When Ti in an interstitial position in MoC in P-6m2, #187 is calculated with optB86b-vdW on r²SCAN geometries (remark: not checked against measurements; it pushes an atom of Mo off its site), the solution energy (against bulk Ti) is 6.95 eV. We ran rev-vdW-DF2 on Zr-for-Ti substitution at one site 0.2 Å below the TiN(100) surface (remark: this method missed its lab check on pure metals) and found that its substitution energy (Zr taken from solid Zr, Ti returned to solid Ti) is -0.05 eV and its segregation energy (from the like site 4.2 Å deep, negative if this site is favored) is -0.58 eV. When a Zr substitutional on Al in 2H-AlN (charge -1, spin 1, about C3v symmetry, nucleus: N with 3 Al at 1.85 Å and 1 Zr at 2.34 Å, 2.34 Å from the atom with the most spin) is calculated with DFT-HSE06, the isotropic ¹⁴N hyperfine coupling a is -2.17 MHz, the axial ¹⁴N hyperfine coupling b (A∥ = a + 2b) is -0.54 MHz, the quadrupole coupling eQVzz/h of ¹⁴N is -0.07 MHz, the net spin on the atom (in its Voronoi cell) is 0.066 electrons, the net s spin on the atom (in its PAW sphere) is -0.002 electrons and the net p spin on the atom (in its PAW sphere) is 0.002 electrons. We ran DFT-PBEsol on diffusion of Si-site S via Si vacancies in 3C-SiC (path: the lowest for long-range travel, charge +1) (remark: not checked against measurements) and found that its migration barrier is 5.85 eV, its migration volume (positive if pressure raises the barrier) is 7.1 Å³, its slope of the migration barrier with tensile biaxial strain in the (001) plane (minimum over orientations) is -272 meV/%, its slope of the migration barrier with tensile biaxial strain in the (001) plane (maximum over orientations) is 117 meV/%, its slope of the migration barrier with tensile strain under uniaxial stress along [110] (minimum over orientations) is -154 meV/% and its slope of the migration barrier with tensile strain under uniaxial stress along [110] (maximum over orientations) is 153 meV/%. When the reaction Ru(C6H6)(tmm)* → Ru(cyclo[CCHCHCHCHCH])(tmm)* + H* on Ru(0001) precovered with 7.5 NH per nm² (1.59 nm² cell, tmm: trimethylenemethane) is calculated with rev-vdW-DF2 (remark: this method missed its lab check on clean surfaces' barriers; the layer has a lower arrangement that the search missed; the barrier may be too high, as the path starts above the reactants' lowest state; any barrier to entering the layer is left out), the energy of the transition state relative to the gas-phase reactant is -0.24 eV. We ran PBEsol ΔSCF on r²SCAN+rVV10 geometries on an O atom (in CHO2; bonded to C, and to Y of the surface) of reacted HCOOH (split into CHO2 (on Y) and H (on O)) on fluorinated bixbyite Y2O3(111) surface (3.1 bridging F/nm²) (adsorption density 0.52 nm⁻²) (remark: not checked against measurements; other products may be lower) and found that its core-level O 1s binding-energy shift (relative to O bonded to C in gaseous HCOOH) is -1.87 eV. We ran r²SCAN+rVV10 on the band of the rock of CH3 bonded to N (the 2nd highest in wavenumber of 3 such; 3 modes per cell) at the reacting site after the step O-H* + Hf(NMe2)4 → O-Hf(NMe2)3* + HNMe2 on hydroxylated MgO(111), with 13.1 bridging OH per nm² (0.9 nm² cell) (remark: such values missed their lab check in r2SCAN+rVV10; the product may have lower forms) and found that its harmonic wavenumber of the band's lowest mode is 1144 cm-1 and its harmonic wavenumber of the band's highest mode is 1150 cm-1. We ran DFT-HSE06 on a defect pair of Li in an interstitial position and a Sc substitutional on Hf in monoclinic HfO2 in P21/c, #14 (charge +1, spin 1/2, about C1 symmetry, nucleus: O with 1 Li at 2.14 Å, 1 Sc at 2.19 Å and 2 Hf at 2.21 to 2.27 Å, with the most spin) and found that its principal ¹⁷O hyperfine value (smallest in size) is 74.1 MHz, its principal ¹⁷O hyperfine value (middle in size) is 74.7 MHz, its principal ¹⁷O hyperfine value (largest in size) is -286 MHz and its core-polarization part of the isotropic ¹⁷O hyperfine coupling is 102 MHz. When the etch step (*P)2(*PH)GaBr → the surface without it + GaBr(g) (GaBr leaving; once the site has reacted with 1 HBr) on bare GaP(110) (1.25 nm² cell) is calculated with r²SCAN+rVV10 (remark: a structure isn't fully relaxed; it's only for a move to another site; its electronic state is in doubt; the saddle may be that of another motion), the zero-point correction to the activation barrier is -0.07 eV. We ran DD-RSH-CAM on W in an interstitial position in Al2SbAs in P-4m2, #115 (ordered phase of the alloy) (remark: a lower state may be missing; spin-orbit coupling matters here, and is left out; less sure for a partly filled d or f shell; this method missed its lab check) and found that its transition level above valence band (+1/0) is 0.93 eV and its transition level below conduction band (+1/0) is 0.50 eV. We ran r²SCAN on HSE06 geometries on a Cu substitutional on Ge in argutite (GeO2) (charge -2, spin 1/2, about C2h symmetry, nucleus: Cu with 6 O at 1.95 to 2.05 Å, part of the defect and with the most spin) and found that its net spin on the atom (in its Voronoi cell) is 0.747 electrons. When an N vacancy with added 2 F near the interface of Al2SiO5 on GaN(0001) (1.5 Å into the GaN from interface 1, the Ga face, (0001), of GaN against Al2SiO5) is calculated with HISS (remark: one site in one model; the defect moves or rebonds away from this site; not checked against measurements), the binding energy (positive if bound) relative to 2 free F atoms (charge +1 before and after) is 9.19 eV. When the ligand transfer Cl* + Zn(C2H5)2 → C2H5* + ZnCl(C2H5), which hands C2H5 to a top Pd atom (originally bonded to 4 Cl) on (110) surface of α-PdCl2 (A = 1.55 nm² per surface cell) is calculated with HSE06-D3(BJ)//r²SCAN+rVV10 (remark: r2SCAN+rVV10 missed its lab check on barriers), the activation barrier (from the adsorbed state) is 0.83 eV, the transition-state energy (relative to the separated reactants) is 0.09 eV, the reverse barrier (from the adsorbed products) is 1.09 eV and the overall barrier (largest rise from any state to a later one, desorption included) is 0.83 eV. When the gas-phase dissociative ionization e⁻ + Pd(OH)(hfac) → Pd(OH)⁺ + hfac + 2 e⁻ (hfac: hexafluoroacetylacetonato) is calculated with r²SCAN-D4//ωB97X-D3(BJ) (remark: not checked against measurements), the thermochemical threshold energy at 0 K is 12.13 eV. We ran r²SCAN+rVV10 with HSE06 band edges + a hydrogenic model with r²SCAN's band mass on Sb on Pb's site in galena (PbS) in Fm-3m (remark: spin-orbit coupling matters here, and is left out; this method missed its lab check) and found that its transition level above valence band (+1/0) is 0.80 eV and its transition level below conduction band (+1/0) is 0.00 eV. When a defect pair of the Al vacancy and O in an interstitial position in Pt2Al3 in P-3m1, #164 (Al vacancy at Wyckoff 1a) is calculated with r²SCAN + defect scattering theory (remark: not checked against measurements; only metastable, as the same atoms are lower as a pair), the residual resistivity in the dilute limit (averaged over directions) is 39.1 μΩ cm per at.%, the residual resistivity in the dilute limit (along a) is 27.6 μΩ cm per at.% and the residual resistivity in the dilute limit (along c) is 62.3 μΩ cm per at.%.